amorphous-phase Al2O3 with a clean, unfunctionalized surface, etch step *Al + *OH + HBr(g) → *Al-Br + H2O(g) (HBr turning OH into H2O; once the site has reacted with 1 HBr), at a site with one Al that starts bonded to O at 1.78, O at 1.78, O at 1.86, O at 1.89 and O at 1.90 Å, 1.11 nm² cell by r²SCAN+rVV10 (remark: one patch of a glass that a learned potential made) -> E_HOMO − E_vac of the slab (after the step, any gaseous product desorbed) -7.36 eV, vacuum-aligned lowest unoccupied level of the product slab, free of gaseous products -3.29 eV, outward dipole difference per cell, μ_final − μ_initial, between the surfaces after and before the step, with any gaseous product desorbed -0.11 e Å
Si(110):H (1 H per top Si), etch step H2O2(g) → H2O (near the surface, with no covalent bond to it) + O (on the site's own Si and its neighbour H), with the surface's Si-H (the named bond) parted (the first reaction of H2O2 near the Si-H end group's bond of (*Si)(*SiH)2SiH), in-plane cell area of 1.25 nm² by r²SCAN+rVV10 (remark: its k-points omit Γ, so the gap may be too wide) -> HOMO level of the slab before the etch step (E_vac = 0) -5.31 eV, LUMO level of the slab before the etch step (E_vac = 0) -3.23 eV
Si0.5Ge0.5(100)-(2×1), with one Cl on each dimer atom, etch step (*Ge)(*Si)GeCl2 + HCl(g) → (*Ge)GeCl3 + *SiH (HCl breaking the Ge-Si back bond; once the site has reacted with 1 Cl2), at the Ge that starts bonded to Cl at 2.18, Cl at 2.27, Si at 2.44 and Ge at 2.52 Å, whose 2.44 Å bond breaks, 1.22 nm² cell by r²SCAN+rVV10 (remark: includes the strain of a crowded layer; its k-points omit Γ, so the gap may be too wide; one random arrangement of the alloy) -> HOMO level of the slab before the etch step (E_vac = 0) -6.28 eV, LUMO level of the slab before the etch step (E_vac = 0) -4.85 eV, E_HOMO − E_vac of the slab (after the step, any gaseous product desorbed) -6.39 eV, vacuum-aligned lowest unoccupied level of the product slab, free of gaseous products -4.95 eV
β-Si3N4(0001) with 6.0 NH2 and 6.0 NH per nm², reaction N-Ta(NH2)2(NMe2)2* + NH3 → N-Ta(NH2)3(NMe2)* + HNMe2 (co-reactant's ligand exchange; following N-H* + Ta(NMe2)5 → N-Ta(NMe2)4* + HNMe2 and then N-Ta(NMe2)4* + NH3 → N-Ta(NH2)(NMe2)3* + HNMe2 and then N-Ta(NH2)(NMe2)3* + NH3 → N-Ta(NH2)2(NMe2)2* + HNMe2; the grafted Ta is bonded to one NH of the surface), 1.50 nm² cell by r²SCAN+rVV10 -> energy of the slab's highest occupied state with respect to vacuum after reaction and desorption of any gaseous byproduct -4.30 eV, lowest unoccupied energy level of the product slab with respect to vacuum, without any gaseous by-product -1.08 eV, shift in the cell's dipole toward the vacuum after the step and purge of any gaseous product, referenced to the pre-step surface 0.06 e Å